Task: estimate the HSE06 result for the complex formed by a F interstitial and a S-for-O substitution in monoclinic hafnium(IV) oxide (charge 0, spin 1/2, on the O site with 3 Hf at a mean 2.08 Å, about C1 symmetry, nucleus: F with 3 Hf at 2.24 to 2.52 Å, 4 O at 2.38 to 2.55 Å and 1 S at 2.54 Å, part of the defect, 2.54 Å from the atom with the most spin) (remark: this charge is never the stable one; in a test radical the isotropic part was over 25% off the all-electron value).
Answer: ¹⁹F principal hyperfine coupling constant (smallest in magnitude) 1.18 MHz, intermediate-magnitude principal value of the ¹⁹F hyperfine tensor 2.68 MHz, principal value of A(¹⁹F) with the largest magnitude 73.8 MHz and core spin-polarization component of the ¹⁹F isotropic HFCC -14.7 MHz